DFT results

Crystal	Symmetry	Case	Method	Remark	Substitution energy [eV]
Cr5Al8	R3m	Sn substituting for Al (next to 9 Al and 3 Cr), 1 in 16	AM05	doubtful: it includes the strain energy of another functional's geometry	1.9